DFT results

r²SCAN+rVV10 run on wurtzite Al0.75Sc0.25N with O on 6.25% of the anion sites and compensating vacancies on 2.08% of the cation sites, (0001) film at +2% biaxial strain, one quasi-random Al35Sc12N45O3 cell (remark: this method missed its lab check) finished: kt² = 22.8 %
HSE06 run on CsAgCl3 (I4/mmm), r2SCAN structure (remark: without dispersion, so weakly bound layers or chains may lie too far apart) finished: ballistic-limit conductance per cross-sectional area, current crossing the (001) plane = 0.0503 ×10¹⁵ S/m², ballistic-limit conductance per cross-sectional area, current crossing the (100) plane = 0.116 ×10¹⁵ S/m², ballistic-limit conductance per cross-sectional area, current crossing the (110) plane = 0.112 ×10¹⁵ S/m², ballistic-limit conductance per cross-sectional area, current crossing the (101) plane = 0.107 ×10¹⁵ S/m², ballistic-limit conductance per cross-sectional area, current crossing the (111) plane = 0.111 ×10¹⁵ S/m²
r²SCAN run on a-In–Ga–Zn–O with cation ratio In:Ga:Zn = 10:1:1, In atom (bonded to 4 O; to 5 O without the defect; 2.66 Å from the defect) at an O vacancy holding one H (charge -1; as H on metal; the missing O was bonded to 2 In and 1 Ga; nearest metals Ga at 2.0 Å, In at 2.7 Å, In at 3.0 Å, In at 3.1 Å and In at 3.4 Å) (remark: such values missed their lab check, which had only other elements; a learned potential made the glass; it may ionize in a larger cell; metals trap two of the electrons, and in HSE06 such forms are almost never as stable as charge +1; includes a lasting rearrangement of the glass; the sign means little, as η is near 1) finished: quadrupole coupling constant C_Q of ¹¹⁵In = -206 MHz, asymmetry ηQ of the quadrupole coupling tensor = 0.94
r²SCAN with HSE06 band edges run on B-ditantalum pentoxide, substitutional vanadium on the Ta site, in the growth that favours it most, with chemical potentials relative to the elements of -3.02 eV for V and -4.37 eV for Ta (remark: not checked against measurements) finished: defect formation energy ΔHD,q (q = 0, EF = EV) = 1.31 eV, defect formation energy ΔHD,q (q = -1, EF = EV) = 4.06 eV, defect formation energy ΔHD,q (q = -2, EF = EV) = 7.51 eV, defect formation energy ΔHD,q (q = -3, EF = EV) = 11.76 eV, E_form (EF at midgap) = 1.31 eV
rev-vdW-DF2 run on P2 adsorbed on Al-terminated Al3Ta(110) finished: d_min(P–Al), adsorbate P to surface Al = 2.33 Å, d_min(P–Ta), adsorbate P to surface Ta = 2.87 Å, P–P bond length in the adsorbate = 2.23 Å
r²SCAN run on c-diindium trioxide, Hg(In), charge +1, on the In site with 6 O at 2.13 to 2.23 Å, atom: Hg with 6 O at 2.04 to 2.47 Å, part of the defect finished: ground-state q_Bader(Hg) = 1.38 e
ωB97M-V//ωB97X-D3(BJ) run on gas-phase dissociative ionization e⁻ + Te(OH)(OEt) → Te(OH)⁺ + OEt + 2 e⁻ (remark: not checked against measurements; a structure keeps a stray imaginary mode) finished: thermochemical onset at 0 K = 10.89 eV
r²SCAN+rVV10 run on 6-atom Pd cluster on the Ta(110) surface, lowest form found, unreacted with the surface (remark: this method missed its lab check; this method wrongly makes the bulk metal magnetic) finished: E_form per atom (vs. bulk metal) = -1.02 eV